Within PET-MAD-S 1.6+D3(BJ) (machine-learned potential), C3H12GaN (space group No. 160) (remark: without LO-TO splitting) is found to have a maximum zone-center phonon frequency (no LO-TO splitting) of 3109 1/cm. InGa4PAs4 (space group R3m) was studied in r2SCAN meta-GGA (remark: without LO-TO splitting), where its maximum zone-center phonon frequency (no LO-TO splitting) equals 362 1/cm. Within r2SCAN meta-GGA, Br2 Cl4 Cs2 Hf1 (space group No. 12) (+3% biaxial strain in the (100) plane, other dimensions held) (remark: without LO-TO splitting) is found to have a maximum zone-center phonon frequency (no LO-TO splitting) of 302 1/cm. Co2 Fe1 (space group No. 15) was studied in EAM (force field) (remark: without LO-TO splitting), where its maximum zone-center phonon frequency (no LO-TO splitting) equals 308 1/cm.